DFT results

Compound	System	Method	Remark	Result
hydroxylated monoclinic ZrO2(-111) with 4.5 bridging OH nm⁻²	reaction O-[C3H9Si]* + Hf(NMe2)4 → O-Hf(NMe2)3* + [C3H9Si]NMe2 (Hf(NMe2)4 = tetrakis(dimethylamido)hafnium) at a full inhibitor layer of (dimethylamino)trimethylsilane (bound by SiMe3(NMe2) + H* → SiC3H9* + C2H7N; 3.0 per nm²), A = 1.33 nm², P = 10 Pa	transition-state theory on r2SCAN+rVV10	not checked against measurements; from a constrained structure, not a true saddle; with estimated vibrations	log₁₀ of the Arrhenius prefactor for the surface reaction starting from the adsorbed state, in s⁻¹, at 250 °C 7.1; log10 of the forward rate constant from the adsorbed state (s⁻¹) at 250 °C -33.0
SiO2 layer on the (110) surface of silicon	O atom (bonded to 2 Si at 1.63 to 1.64 Å with an angle of 125°; 2.5 Å from the defect's centre; 1.1 Å into the amorphous SiO2 from the interface) at interstitial H (charge +1; 1.4 Å into the Si from the interface) in a stack	PBEsol ΔSCF on HSE06 geometries	atoms' shifts narrowly missed their lab check; one small model of the interface	ΔE_B(O 1s) referenced to the average line position inside the a-SiO2 layer without the defect -0.43 eV; initial-state (IS) core-level shift ΔE_IS of O 1s, with the mean binding energy inside the defect-free amorphous SiO2 taken as zero 0.65 eV; O 1s binding energy shift arising from final-state effects, relative to the average line inside the amorphous SiO2 in the absence of the defect -1.08 eV
non-crystalline TiO2 with 4.1 surface OH groups per square nanometer	reaction O-H* + HfCp2Cl2 → O-Hf(C5H5)2Cl* + HCl (HfCp2Cl2 = dichlorobis(cyclopentadienyl)hafnium), 1.46 nm² periodic slab model	optB88-vdW//r2SCAN+rVV10	not checked against measurements; one patch of a glass that a learned potential made	ΔE, separated reactants → adsorbed products -1.18 eV; reaction energy between isolated reactants and isolated products -0.53 eV; net reaction energy with reactants and products at infinite separation and the surface annealed -0.80 eV; by-product desorption energy 0.65 eV
Mo(110) (clean surface)	Zn atom (bonded to 2 C, and to 4 Mo of the surface) of intact adsorbed ZnEt2, surface coverage 0.89 nm⁻²	r2SCAN ΔSCF on r2SCAN+rVV10 geometries	its lab check passed, but had no case like this; its calibration, in a metal, may not carry over; at best metastable, as a reacted form is lower	Zn 2p3/2 core-electron binding energy (CEBE) from E_F on a scale anchored to one measured line 1021.17 eV
the reaction Hf(N(CH3)2)3(NH2)* → Hf(N(CH3)2)3* + NH2* on Hf/N-terminated HfN(100)	-	harmonic transition-state theory on r2SCAN+rVV10//rev-vdW-DF2	the same calculation in rev-vdW-DF2 missed its lab check on barriers	lg(k_fwd/s⁻¹) at 200 °C 0.9; lg(k_fwd/s⁻¹) at 300 °C 3.2; lg(k_fwd/s⁻¹) at 400 °C 4.7
ferroelectric orthorhombic (Pca2_1) Hf0.5Zr0.5O2(001) sandwiched between TiN(110) electrodes under short-circuit conditions	NaCl-type TiN strained onto a cation-ordered film of 8 cation planes, sharp-interface monodomain model, polarization relative to the cubic CaF₂-type structure	LDA on r2SCAN+rVV10 geometries	not checked against measurements	out-of-plane electric field in the film (negative when opposite to the polarization) -5.9 MV/cm
zincite (ZnO)	zinc-site manganese, charge +1, spin 2, about Cs symmetry, nucleus: Zn with 4 O at 1.96 to 2.02 Å, 3.27 Å from the atom with the most spin, mean of 2 alike	hybrid DFT (HSE06)	the isotropic part lacks core polarization	smallest-magnitude principal value of the ⁶⁷Zn hyperfine tensor 0.80 MHz; intermediate-magnitude principal value of the ⁶⁷Zn hyperfine tensor 0.94 MHz; ⁶⁷Zn principal hyperfine coupling constant (largest in magnitude) 1.30 MHz
reaction Ru(cyclo[CH2CHCHCHCHCH])(PhEt)* → Ru(PhEt)* + cyclo[CH2CHCHCHCHCH]* on Ru(10-15)	PhEt: ethylbenzene	harmonic transition-state theory on r2SCAN+rVV10//rev-vdW-DF2	the same calculation in rev-vdW-DF2 missed its lab check on barriers; the barrier may be far too high, as the path may not begin at the reactant's lowest pose; no saddle, as the path falls straight to the products	lg(k_fwd/s⁻¹) at 200 °C 5.8; lg(k_fwd/s⁻¹) at 300 °C 7.1; lg(k_fwd/s⁻¹) at 400 °C 8.0; 300 °C reverse rate constant per site at unit coverages, log10(k/s⁻¹) -1.0